DFT results

HgMg3S3Se (space group P3m1) was studied in PBE, where its effective mass of electrons equals 0.15 m0.